Simulation summary

formula & symmetry & system & functional & calculated band gap [eV] & experimental value \\
\hline
Y2IrSi2 & - & (100) film, about 13 Å thick (on the ordered crystal's own axes) & DFT-PBEsol & 0.00 & - \\
TaAu & - & (101) film, about 12 Å thick ({111} on the underlying cubic axes), with Nb for the outermost Ta & GAM & 0.00 & - \\
rhombohedral Li$_{2}$MgZnN$_{2}$ & R3m, rhombohedral & - & DFT-HSE06 & 2.64 & - \\
cubic Po$_{2}$SO$_{3}$ & Pn$\bar{3}$m, cubic & - & DFT-r2SCAN & 0.71 & - \\
tetragonal Rh$_{4}$Zn$_{3}$Sb & I4/mmm, tetragonal & (100) surface, film thickness 4.3 Å & r²SCAN+D3(BJ) & 0.00 & - \\
Ba3SrSeTe3 & Amm2 & - & DFT-HSE06 & 2.37 & - \\
monoclinic TaNb$_{2}$VS$_{10}$ & Pm, monoclinic & - & MGGAC & 1.14 & - \\
hexagonal Nb$_{2}$FeGa$_{3}$ & P6$_{3}$/mmc, hexagonal & (10$\bar{1}$0) surface, film thickness 13.1 Å & HISS & 0.00 & - \\
Sc6Sb3AsSe2 & C2/m & (010) surface, 5.9 Å film & DFT-r2SCAN & 0.00 & - \\
hexagonal V$_{2}$ZnN & P6$_{3}$/mmc, hexagonal & (10$\bar{1}$0) surface, film thickness 5.0 Å & HISS & 0.00 & - \\
Ba2Ag & I4/mmm & - & HSEsol+SOC & 0.00 & - \\
Co2Fe & I4/mcm & - & vdW-DF-cx & 0.00 & - \\
trigonal In$_{2}$GeSTe$_{2}$ & P3m1, trigonal & (11$\bar{2}$0) surface, film thickness 8.3 Å & DFT-PBEsol & 0.00 & - \\
NaSrBi & - & (10-10) film, about 7 Å thick (on the ordered crystal's own axes), with Ba for the outermost Sr & HISS+SOC & 0.45 & - \\
hexagonal CaZnPH & P6$_{3}$mc, hexagonal & (11$\bar{2}$0) surface, film thickness 7.9 Å & DFT-HSE06 & 2.27 & - \\
ZrB12 & Fm-3m & (001) surface, 3.7 Å film & DFT-HSE06 & 0.00 & bulk ZrB12 (Fm-3m): band gap = 0 eV (a metal, no gap) \\